Calculated properties

atomic Cl adsorbed on Co/Si-terminated CoSi(100) precovered with 1.9 (EtCp) per nm², 1.56 nm² cell by r2SCAN+rVV10//rev-vdW-DF2 (remark: the same calculation in rev-vdW-DF2 missed its lab check on clean surfaces; the slab's lower magnetic state isn't used) → adsorption energy (negative if bound) -3.62 eV
RuOF4 adsorbed on the Ru(0001) surface precovered with 4.9 × 10^14 C2H5/cm², 1.02 nm² cell by RPBE//rev-vdW-DF2 (remark: the same calculation in rev-vdW-DF2 missed its lab check on clean surfaces; the layer has a lower arrangement that the search missed; the search may have missed a lower arrangement of the layer) → adsorption energy (negative if bound) -2.37 eV, change in adsorption energy from the clean surface (positive if weaker) 0.62 eV
SiMe3(NMe2) adsorbed on α-cristobalite SiO2(101) with 4.9 OCH3 per nm², coverage 0.61 per nm², intact by HSE06-D3//r2SCAN+rVV10 (remark: not checked against measurements; at best metastable, as a reacted form is lower in r2SCAN+rVV10) → adsorption energy (negative if bound) -0.49 eV
N2H4 adsorbed on Mo(110) precovered with 1.1 PhMe per nm², 1.75 nm² cell by r2SCAN+rVV10//rev-vdW-DF2 (remark: the same calculation in rev-vdW-DF2 missed its lab check on clean surfaces) → adsorption energy (negative if bound) -1.64 eV
MoCl5 adsorbed on Ge(100)-(2×1), with one H on each dimer atom, coverage 0.78 per nm², intact by HSE06-D3//r2SCAN+rVV10 (remark: not checked against measurements; the gap nearly closes, so it's sensitive to the cell and method) → adsorption energy (negative if bound) -1.08 eV
Cl* on Si-terminated TaSi2(10-12) with Ta preadsorbed at a coverage of 17.7 nm⁻², 1.53 nm² cell by RPBE//rev-vdW-DF2 (remark: the same calculation in rev-vdW-DF2 missed its lab check on clean surfaces; the surface itself rearranges; an adsorbed state may be short-lived; the layer has a lower arrangement that the search missed) → adsorption energy (negative if bound) -4.43 eV
O2(ads) on Rh(211) precovered with cyclopentadienyl (Cp) groups at 1.7 per nm², 1.78 nm² cell by RPBE//rev-vdW-DF2 (remark: the same calculation in rev-vdW-DF2 missed its lab check on clean surfaces; it may split as it lands; the search may have missed a lower arrangement of the layer) → adsorption energy (negative if bound) -1.74 eV
Ti(CH3)2Cp2 adsorbed on Si-terminated C54-TiSi2(111) precovered with 13.2 H per nm², 1.82 nm² cell by rev-vdW-DF2 (remark: this method missed its lab check on clean surfaces; the surface itself rearranges; the layer rearranges into a lower form than its reference; the layer has a lower arrangement that the search missed; the search may have missed a lower arrangement of the layer; may include a further rebuilding of the surface) → adsorption energy (negative if bound) -0.65 eV, change in adsorption energy from the clean surface (positive if weaker) 0.02 eV
Zn(C2H5)(acac) surface species on the (111) facet of Pt, acac: acetylacetonate by optB88-vdW//rev-vdW-DF2 (remark: the same calculation in rev-vdW-DF2 missed its lab check; a bond is so stretched that an adsorbate may be little more than its pieces; a pose with a barely broken bond is lower; some starts fell apart, so it may be short-lived) → adsorption energy (negative if bound) -2.47 eV, formation energy (against Zn(s), CH4(g), H2O(g) and H2(g)) 4.31 eV
NH2 on Si(100)-(2×1) with each dimer atom capped by a single Br, coverage 0.85 per nm², intact by rev-vdW-DF2//r2SCAN+rVV10 (remark: not checked against measurements; at best metastable, as a reacted form is lower in r2SCAN+rVV10; a bond of the surface opens) → adsorption energy (negative if bound) -1.56 eV
AlI3 on dmap-precovered Al/Ni-terminated NiAl(110) (2.4 dmap/nm²), 1.64 nm² cell, dmap: 1-dimethylamino-2-propoxide by RPBE//rev-vdW-DF2 (remark: the same calculation in rev-vdW-DF2 missed its lab check on clean surfaces; it may split as it lands; the layer has a lower arrangement that the search missed) → adsorption energy (negative if bound) 0.16 eV
adsorption of N2H4 on bare hexagonal La2O3(0001), coverage 0.83 per nm², intact by r2SCAN+rVV10 → adsorption energy (negative if bound) -0.86 eV
dicobalt hexacarbonyl tert-butylacetylene adsorbed on hydroxylated monoclinic HfO2(-111), with 2.3 terminal OH, 2.3 bridging OH and 2.3 H2O per nm², coverage 0.76 per nm², intact by HSE06-D3//r2SCAN+rVV10 (remark: not checked against measurements) → adsorption energy (negative if bound) -1.06 eV
CoCl2* on CoSi2(111) (Si-terminated) with 9.0 Cl per nm² pre-adsorbed, 1.12 nm² cell by r2SCAN+rVV10//rev-vdW-DF2 (remark: the same calculation in rev-vdW-DF2 missed its lab check on clean surfaces; the surface itself rearranges; the layer rearranges into a higher form than its reference, and a lower one may exist; an adsorbed state may be short-lived; may include a further rebuilding of the surface) → adsorption energy (negative if bound) 0.11 eV, change in adsorption energy from the clean surface (positive if weaker) 3.09 eV
CF adsorbed at the bare (-111) face of monoclinic ZrO2, coverage 0.75 per nm², intact by RPBE-D3//r2SCAN+rVV10 (remark: not checked against measurements; at best metastable, as a reacted form is lower in r2SCAN+rVV10; a bond of the surface opens) → adsorption energy (negative if bound) -2.29 eV
trimethylgallium molecule adsorbed on the bare (110) surface of GaSb, coverage 0.63 per nm², intact by r2SCAN+rVV10 (remark: this method missed its lab check; at best metastable, as a reacted form is lower in r2SCAN+rVV10) → adsorption energy (negative if bound) -0.88 eV
ScCl3 on Al/Sc-terminated Al3Sc(111) with 5.2 preadsorbed C2H5 per nm², 1.16 nm² cell by optB88-vdW//rev-vdW-DF2 (remark: the same calculation in rev-vdW-DF2 missed its lab check on clean surfaces) → adsorption energy (negative if bound) -1.38 eV
SiH2(NEt2)2 adsorbed on hydroxylated bixbyite In2O3(111), with 3.4 bridging OH per nm², coverage 0.56 per nm², intact by rev-vdW-DF2//r2SCAN+rVV10 (remark: not checked against measurements; at best metastable, as a reacted form is lower in r2SCAN+rVV10; a bond of the surface opens) → adsorption energy (negative if bound) -1.20 eV
SiCl3N(CH3)2 on the Ni/Si-terminated NiSi(010) surface (b < a < c setting) by RPBE//rev-vdW-DF2 (remark: the same calculation in rev-vdW-DF2 missed its lab check) → adsorption energy (negative if bound) 0.48 eV, formation energy (against CH4(g), NH3(g), SiH4(g), HCl(g) and H2(g)) 0.29 eV
H2 adsorbed on the hydroxylated bixbyite Y2O3 (111) surface (3.1 bridging OH nm⁻²), coverage 0.52 per nm², intact by rev-vdW-DF2//r2SCAN+rVV10 (remark: not checked against measurements) → adsorption energy (negative if bound) -0.10 eV
BCl3 adsorbed on hydroxylated α-Al2O3(0001), with 5.1 terminal OH and 5.1 bridging OH per nm², coverage 0.73 per nm², intact by HSE06-D3//r2SCAN+rVV10 (remark: not checked against measurements; at best metastable, as a reacted form is lower in r2SCAN+rVV10) → adsorption energy (negative if bound) -1.45 eV
OH adsorbed on GaAs(110), with one OH on each top Ga and one H on each top As, coverage 0.74 per nm², intact by rev-vdW-DF2//r2SCAN+rVV10 (remark: not checked against measurements; the surface is metastable, as it has a lower form; at best metastable, as a reacted form is lower in r2SCAN+rVV10; a bond of the surface opens) → adsorption energy (negative if bound) -1.95 eV
H2 on nickel-terminated δ-Ni2Si(100) (axes b < a < c) with a pre-existing chlorine coverage of 5.7 atoms per nm², 1.05 nm² cell by rev-vdW-DF2 (remark: this method missed its lab check on clean surfaces) → adsorption energy (negative if bound) -0.54 eV, change in adsorption energy from the clean surface (positive if weaker) 0.04 eV
Hf(NMe2)4 adsorbed on fluorinated MgO(111), with 13.1 bridging F per nm², coverage 1.09 per nm², intact by HSE06-D3//r2SCAN+rVV10 (remark: not checked against measurements; a dense layer's value rather than a lone molecule's) → adsorption energy (negative if bound) -0.95 eV
SiH2I2 adsorbed on Si-terminated MnP-type RhSi(011) (axes b < a < c) precovered with 4.4 PF3 per nm², 1.58 nm² cell by r2SCAN+rVV10//rev-vdW-DF2 (remark: the same calculation in rev-vdW-DF2 missed its lab check on clean surfaces) → adsorption energy (negative if bound) -0.42 eV
SiH4 on the (211) surface of iridium precovered with 14.6 fluorine atoms per nm², 1.09 nm² cell by rev-vdW-DF2 (remark: this method missed its lab check on clean surfaces; the layer rearranges into a lower form than its reference; it may split as it lands) → adsorption energy (negative if bound) -0.83 eV
AlH2(Me-amd) adsorbed on Al/Ru-terminated RuAl(110), Me-amd: N,N'-dimethylacetamidinate by optB88-vdW//rev-vdW-DF2 (remark: the same calculation in rev-vdW-DF2 missed its lab check) → adsorption energy (negative if bound) -3.82 eV, formation energy (against Al(s), CH4(g), NH3(g) and H2(g)) 0.02 eV
WCl5 on a GaN(0001) slab with NH2 on three out of four top Ga atoms and NH3 on the others, coverage 0.95 per nm², intact by ωB97M-V//r2SCAN+rVV10 (remark: not checked against measurements; the slab has an unscreened polarization field; a bond of the surface opens) → adsorption energy (negative if bound) -1.01 eV
TiI4 adsorbed on Al-terminated γ-TiAl(110) precovered with 8.8 CH3 per nm², 1.37 nm² cell by RPBE//rev-vdW-DF2 (remark: the same calculation in rev-vdW-DF2 missed its lab check on clean surfaces; the surface itself rearranges; may include the slab's own magnetism; the layer rearranges into a lower form than its reference; the layer has a lower arrangement that the search missed; the search may have missed a lower arrangement of the layer; may include a further rebuilding of the surface; the layer is metastable) → adsorption energy (negative if bound) 0.35 eV
SiH4 on Si-terminated Mo3Si(110) with 8.9 preadsorbed Si atoms per nm², 1.35 nm² cell by optB88-vdW//rev-vdW-DF2 (remark: the same calculation in rev-vdW-DF2 missed its lab check on clean surfaces) → adsorption energy (negative if bound) -0.34 eV
F atom adsorbed on Ru–Si-terminated CsCl-structured RuSi(110) bearing 3.1 Cl/nm², 0.97 nm² cell by r2SCAN+rVV10//rev-vdW-DF2 (remark: the same calculation in rev-vdW-DF2 missed its lab check on clean surfaces) → adsorption energy (negative if bound) -4.61 eV, change in adsorption energy from the clean surface (positive if weaker) -0.10 eV
SiH4* on NbSi2(10-12) (Si-terminated) with 9.1 Cl per nm² pre-adsorbed, 1.53 nm² cell by RPBE//rev-vdW-DF2 (remark: the same calculation in rev-vdW-DF2 missed its lab check on clean surfaces; the surface itself rearranges; an adsorbed state may be short-lived; the layer has a lower arrangement that the search missed; the search may have missed a lower arrangement of the layer; may include a further rebuilding of the surface) → adsorption energy (negative if bound) 0.16 eV